Mn2CoNi (#123), shear strain of +1.2% between the [100] and [001] directions by MEAM (force field) (remark: doubtful: it relaxed to a cell whose proportions differ from the given one's by over 8%) => elastic strain energy 0.462 meV per atom, shear stress 1.070 GPa
Ta2MoC3 (#139), -3% strain applied along the [100] axis by PET-OMat-S (machine-learned potential) => elastic strain energy 15.11 meV per atom, uniaxial stress (+ tensile, − compressive) -14.77 GPa